First-principles data

[r²SCAN] PbSn3Cu2 in Pn-3m, #224: energy of formation = 0.1 eV/atom
[HSE] HgLi2SiSTe3 in Cm, #8: energy of formation = -0.6 eV/atom
[MS-PBEl] HgGeTe in P3m1, #156 (remark: doubtful: it includes the strain energy of another functional's geometry): energy of formation = 0.0 eV/atom
[SevenNet-0 (machine-learned potential)] NbCaBa2S6 in C2/m, #12: energy of formation = -1.5 eV/atom
[PET-OMat-S (machine-learned potential)] In4Ga3N2As5 in R3m: energy of formation = 0.0 eV/atom
[GGA-PBEsol] GaNi2Cr in P4/mmm, #123: energy of formation = -0.1 eV/atom
[SevenNet-l3i5 (machine-learned potential)] ordered Ir3Sn0.5Ge0.5 in P42/mcm, #132 (remark: doubtful: it relaxed to a cell whose proportions differ from the given one's by over 8%): energy of formation = 0.0 eV/atom
[SCAN] PdCoLaSb2 in P4/nmm, #129 (remark: doubtful: it includes the strain energy of another functional's geometry): energy of formation = -0.8 eV/atom
[TM] HgSnSTe in R3m (remark: doubtful: it includes the strain energy of another functional's geometry): energy of formation = -0.2 eV/atom
[OFR2] In5Hf3 in Pmmm, #47 (remark: doubtful: it includes the strain energy of another functional's geometry): energy of formation = -0.2 eV/atom
[r²SCAN] Au3Si in Pm-3m, #221: energy of formation = 0.3 eV/atom
[MACE-MPA-0 (machine-learned potential)] SnPbNa2O4 in P-6m2, #187: energy of formation = -1.5 eV/atom
[SevenNet-l3i5 (machine-learned potential)] InIr4Ca2Si3 in P-4m2, #115: energy of formation = -0.7 eV/atom
[rev-vdW-DF2] AsS in P-3m1, #164: energy of formation = -0.2 eV/atom; vs experiment: As4S4 (α, monoclinic, P21/c): formation enthalpy = -146 kJ/mol (298.15 K)
[SCAN+rVV10] Ga4CdP4Se in Cm, #8 (remark: doubtful: it includes the strain energy of another functional's geometry): energy of formation = -0.4 eV/atom
[GGA-PBEsol] MgZn3Se2Te2 in Cmmm: energy of formation = -0.4 eV/atom
[r²SCAN] Ge2HfSiO8 in Pmmm, #47: energy of formation = -2.5 eV/atom
[r²SCAN+rVV10] IrCo5 in P4/mmm, #123 (remark: doubtful: it includes the strain energy of another functional's geometry): energy of formation = 0.0 eV/atom
[HSE] Mn2IrRh2PtAl2 in P-4m2: energy of formation = -1.0 eV/atom
[GGA-PBEsol] CuScSeTe in R3m: energy of formation = -0.7 eV/atom
[HSE] GaRe2C in P63/mmc, #194 (remark: doubtful: it includes the strain energy of another functional's geometry): energy of formation = 0.3 eV/atom
[mBEEF] MoTiSi2C4 in P3m1, #156: energy of formation = 0.1 eV/atom
[GGA-PBEsol] TiCu2BaS4 in I222, #23: energy of formation = -1.1 eV/atom
[GGA-PBEsol] MgPd2Ag in Fm-3m: energy of formation = -0.4 eV/atom
[WC] Cu3NiSe2S2 in Cmm2 (remark: doubtful: it includes the strain energy of another functional's geometry): energy of formation = -0.2 eV/atom
[r²SCAN+D3(BJ)] C9H3I2NO2S in C2/c, #15: energy of formation = -0.1 eV/atom
[MS-B86bl] FeAu9Zn2 in P4/mmm (remark: doubtful: it includes the strain energy of another functional's geometry): energy of formation = -0.1 eV/atom
[GAM] Na2H4InO4I in P4/nmm, #129: energy of formation = -1.2 eV/atom
[GGA-PBEsol] In8N7Sb in P-4m2, #115: energy of formation = 0.2 eV/atom
[GGA-PBEsol] Pt7Ta6 in R-3m, #166: energy of formation = -0.5 eV/atom
[PET-MAD-S 1.6 (machine-learned potential)] PdGeS in Pca21, #29: energy of formation = -0.5 eV/atom
[GGA-PBEsol] Zr4Pd4Cu4Ga2AlIn in I-42m: energy of formation = -0.6 eV/atom